formula & symmetry & case & theory & remark & result \\
\hline
Mg-Rh-In compound MgRh$_{3}$In$_{2}$ & P$\bar{3}$m1, No. 164 & (10$\bar{1}$0) face, 7.7 Å thick film & DFT (PBEsol) & - & average DOS within approximately ±0.2 eV of the Fermi level 0.472 states/eV per atom \\
Co-Ag-Cu compound CoAg$_{2}$Cu & R3m, No. 160 & (11$\bar{2}$0) face, 5.4 Å thick film & DFT (PBEsol) & doubtful & average DOS within approximately ±0.2 eV of the Fermi level 0.707 states/eV per atom; spin polarization ratio near the Fermi energy -36.55 % \\
Ti-Mn-Ir-Zn compound TiMnIrZn & - & (110) thin film, thickness ~8 Å, Zr replacing the outermost Ti atoms & DFT (PBEsol) & - & average DOS within approximately ±0.2 eV of the Fermi level 0.852 states/eV per atom; spin polarization ratio near the Fermi energy -54.85 %; largest local magnetic moment (spin contribution) 3.130 μB \\
1T-PdSe2 & P-3m1 & (11-20) surface, 9.4 Å film & r2SCAN meta-GGA & - & average DOS within approximately ±0.2 eV of the Fermi level 0.224 states/eV per atom \\
Ti$_{2}$VC$_{3}$ (titanium vanadium carbide) & I4/mmm, No. 139 & (100) face, 9.0 Å thick film & MGGAC & - & average DOS within approximately ±0.2 eV of the Fermi level 0.406 states/eV per atom \\
Ni-Cu-Al compound Ni$_{2}$Cu$_{3}$Al$_{3}$ & P$\bar{6}$2m, No. 189 & (10$\bar{1}$0) face, 16.8 Å thick film & DFT-LDA & doubtful: the k-mesh, or the interpolation on it, may be too coarse & average DOS within approximately ±0.2 eV of the Fermi level 0.418 states/eV per atom \\
Ru4IrNiAl4 & P4mm & (110) surface, 4.1 Å film & r2SCAN meta-GGA & - & average DOS within approximately ±0.2 eV of the Fermi level 0.931 states/eV per atom \\
La-Ag-Sn compound La$_{2}$AgSn$_{2}$ & P4/mbm, No. 127 & (100) face, 15.2 Å thick film & DFT (PBEsol) & - & average DOS within approximately ±0.2 eV of the Fermi level 0.683 states/eV per atom \\
TaNb2W8 & C2/m & (001) surface, 6.9 Å film & r²SCAN+SOC & - & average DOS within approximately ±0.2 eV of the Fermi level 0.831 states/eV per atom \\
Au-Ag-In compound AuAgIn$_{4}$ & P4/mmm, No. 123 & (101) face, 3.8 Å thick film & HSE06 hybrid DFT & - & average DOS within approximately ±0.2 eV of the Fermi level 0.343 states/eV per atom \\
Ti4IrCo & P4/mmm & - & r²SCAN+rVV10 & - & average DOS within approximately ±0.2 eV of the Fermi level 0.581 states/eV per atom; spin polarization ratio near the Fermi energy 3.53 %; largest local magnetic moment (spin contribution) 1.228 μB \\
Mg-Pd-Ag compound Mg$_{4}$Pd$_{2}$Ag$_{3}$ & P$\bar{3}$m1, No. 164 & (10$\bar{1}$0) face, 7.8 Å thick film & r²SCAN+D3(BJ)-ATM & doubtful & average DOS within approximately ±0.2 eV of the Fermi level 0.345 states/eV per atom \\
Ti-Au compound TiAu & - & (100) thin film, thickness ~14 Å, Pt replacing the outermost Au atoms & r2SCAN meta-GGA & - & average DOS within approximately ±0.2 eV of the Fermi level 0.905 states/eV per atom; spin polarization ratio near the Fermi energy 39.32 %; largest local magnetic moment (spin contribution) 0.924 μB \\
Mn-Co-Pt-Al compound MnCoPtAl & F$\bar{4}$3m, No. 216 & (110) face, 6.3 Å thick film & GAM & - & average DOS within approximately ±0.2 eV of the Fermi level 0.714 states/eV per atom; largest local magnetic moment (spin contribution) 4.028 μB \\
WNi2 & Immm & (110) surface, 10.6 Å film & DFT (PBEsol) & - & average DOS within approximately ±0.2 eV of the Fermi level 0.727 states/eV per atom \\
Au-Cu-In compound AuCu$_{2}$In$_{4}$ & C2/m, No. 12 & (100) face, 7.1 Å thick film & mBEEF & - & average DOS within approximately ±0.2 eV of the Fermi level 0.318 states/eV per atom \\
Sc2InS & R3m & (11-20) surface, 7.0 Å film & vdW-DF3-opt2 & - & average DOS within approximately ±0.2 eV of the Fermi level 0.861 states/eV per atom \\
ZrTaSi (zirconium tantalum silicide) & I4/mmm, No. 139 & (001) face, 21.9 Å thick film & r²SCAN+SOC & - & average DOS within approximately ±0.2 eV of the Fermi level 0.552 states/eV per atom \\
WIr3 & Pm-3m & (111) surface, 6.7 Å film & SOGGA & - & average DOS within approximately ±0.2 eV of the Fermi level 0.672 states/eV per atom \\
ThBrCl & P2$_{1}$/m, No. 11 & isolated sheet, thickness 1 layer & DFT-LDA & - & average DOS within approximately ±0.2 eV of the Fermi level 0.487 states/eV per atom \\
Sc-Hf-Ir compound Sc$_{2}$HfIr$_{3}$ & P4/mmm, No. 123 & - & DFT-LDA & - & average DOS within approximately ±0.2 eV of the Fermi level 0.389 states/eV per atom \\
Rh-Co compound RhCo & P$\bar{3}$m1, No. 164 & - & HISS & - & average DOS within approximately ±0.2 eV of the Fermi level 0.310 states/eV per atom; spin polarization ratio near the Fermi energy -40.68 %; largest local magnetic moment (spin contribution) 2.279 μB \\
AuSnAs & P3m1 & (11-20) surface, 5.9 Å film & r2SCAN meta-GGA & - & average DOS within approximately ±0.2 eV of the Fermi level 0.267 states/eV per atom \\
MgLa2Pt2Al3 & Cm & (010) surface, 8.7 Å film & HSE06 hybrid DFT & - & average DOS within approximately ±0.2 eV of the Fermi level 0.479 states/eV per atom \\
Mg-Au-Al compound MgAu$_{7}$Al$_{2}$ & I4/mmm, No. 139 & (110) face, 6.4 Å thick film & r2SCAN meta-GGA & doubtful & average DOS within approximately ±0.2 eV of the Fermi level 0.272 states/eV per atom \\
Ti-Ru-Rh-Zn compound TiRuRhZn & - & (110) thin film, thickness ~9 Å, Ir replacing the outermost Rh atoms & DFT (PBEsol) & - & average DOS within approximately ±0.2 eV of the Fermi level 0.734 states/eV per atom \\
bcc tantalum metal & - & (001) face, 4.9 Å thick film & r2SCAN meta-GGA & - & average DOS within approximately ±0.2 eV of the Fermi level 0.740 states/eV per atom \\
Ir-Pt compound Ir$_{5}$Pt & Cmmm, No. 65 & (010) face, 5.8 Å thick film & HSEsol & - & average DOS within approximately ±0.2 eV of the Fermi level 1.022 states/eV per atom \\
Pd-Zn-In compound Pd$_{3}$ZnIn$_{2}$ & P4/mmm, No. 123 & (101) face, 12.0 Å thick film & HSE06 hybrid DFT & - & average DOS within approximately ±0.2 eV of the Fermi level 0.283 states/eV per atom \\
Pd-Ni-Cu compound PdNiCu & I4mm, No. 107 & - & HSE06 hybrid DFT & doubtful: the cells may be in different spin or electronic states, so their differences needn't come from the stated change & average DOS within approximately ±0.2 eV of the Fermi level 0.385 states/eV per atom; spin polarization ratio near the Fermi energy -46.17 %; largest local magnetic moment (spin contribution) 1.203 μB \\
Ag-Cu compound Ag$_{2}$Cu$_{7}$ & I4/mmm, No. 139 & (110) face, 3.9 Å thick film & HSE06 hybrid DFT & doubtful & average DOS within approximately ±0.2 eV of the Fermi level 0.242 states/eV per atom \\
ordered Hf$_{0.5}$Zr$_{0.5}$As$_{0.5}$P$_{0.5}$ & P$\bar{3}$m1, No. 164 & (11$\bar{2}$0) face, 3.7 Å thick film & HSE06 hybrid DFT & - & average DOS within approximately ±0.2 eV of the Fermi level 0.341 states/eV per atom \\